Simulation summary

bare, unpassivated (-111) surface of the monoclinic polymorph of HfO2, C atom (in C2F3O2; bonded to 2 O and C) of reacted CF3COOH (split into C2F3O2 (on Hf) and H (on O)), at a coverage of 0.76/nm² by HSE06 ΔSCF on r2SCAN+rVV10 geometries (remark: its lab check passed, but had no case like this; other products may be lower; less sure, as electrons probably drifted into a level that the hole pulls down) => C 1s binding energy (referenced to the vacuum level of the adsorbate-free surface, calibrated to one measured line) 294.66 eV
α-cristobalite SiO2 (101) with a trimethylsiloxy grafting density of 2.4 nm⁻² and a surface OH density of 2.4 nm⁻², C atom (in a molecule with no bond to the surface; bonded to H, 2 C and Hf; one of 5 alike) of intact adsorbed HfCp(NMe2)3, at a coverage of 0.61/nm² by PBEsol ΔSCF on r2SCAN+rVV10 geometries (remark: its lab check passed, but had no case like this; one of several forms of this termination) => C 1s binding energy (referenced to the vacuum level of the adsorbate-free surface, calibrated to one measured line) 289.22 eV
hydroxylated α-Al2O3(0001) termination with 15.3 μ-OH/nm², C atom (in C4H10AlO4; bonded to 2 O and 2 C) of the adsorbed product of the step O-AlMe(OiPr)* + O3 → O-AlMe(OCMe2-OOOH)* (earlier: AlMe2(OiPr) monomer binds at O-H and loses Me as CH4), at a coverage of 0.73/nm² by PBEsol ΔSCF on r2SCAN+rVV10 geometries (remark: its lab check passed, but had no case like this; the product may have lower forms) => C 1s binding energy (referenced to the vacuum level of the adsorbate-free surface, calibrated to one measured line) 291.92 eV
bare wurtzite ZnO(10-10), C atom (in C5H7O2; bonded to O and 2 C; one of 2 alike) of reacted acetylacetone (enol) (split into C5H7O2 (on Zn) and H (on O)), coverage 0.75 per nm² by r2SCAN ΔSCF on r2SCAN+rVV10 geometries (remark: other products may be lower; less sure, as electrons probably drifted into a level that the hole pulls down) => C 1s binding energy (referenced to the vacuum level of the adsorbate-free surface, calibrated to one measured line) 292.00 eV